With PBEsol, we obtain for MnAu5 in #189 (at 9 GPa) a volume of 15.8 Å³ per atom.

Calculations on TaMo3 in #71 (+3% shear strain between [010] and [001]) with HSE06 yield a density of states within about 0.2 eV of the Fermi level of 0.368 states/eV per atom, a mean Fermi velocity of 8.481 10⁵ m/s, an energy relative to the unstrained cell of 7.316 meV/atom and a shear stress of 4.887 GPa.

Calculations on In3Ga2As2Bi3 in #160 with SevenNet-0 (machine-learned potential) yield an energy of formation of -0.07 eV per atom.

With PET-MAD-S 1.6 (machine-learned potential), we obtain for Ti4Si3Ge in #65 (remark: without LO-TO splitting) a top optical phonon of 393 cm⁻¹.

With PBEsol, we obtain for TaPt in #63 (-1.5% biaxial strain in the (010) plane) a lowest optical phonon at the zone centre (negative if imaginary) of 89.90 cm⁻¹.

With AM05, we obtain for Ge2AlTaO6 in #166 a hole mass (harmonic mean over directions) of 0.658 m_e.

Calculations on zinc-blende SiGe in F-43m with PBEsol yield a volume of 21.3 Å³ per atom.

Calculations on Hf2SnS3Se3 in #146 (on the lattice of Hf2TiS3Se3) with HSE06 yield a theoretical band gap of 0.88 eV.